Calculated properties

When InAlAsBi in No. 115 (fixed InAlAsSb cell) is calculated with M08-HX, the calculated band gap is 2.30 eV.

We ran HSE06 on Eu2O2Se in P-3m1 (-3% uniaxial strain along [11-20]) (remark: doubtful) and found that its calculated band gap is 0.78 eV.

We ran mBEEF on NbRh3Ga2 in No. 123 (fixed VRh3Ga2 cell) and found that its calculated band gap is 0.00 eV.

We ran LAK on NaScO2 in No. 141 and found that its calculated band gap is 4.23 eV.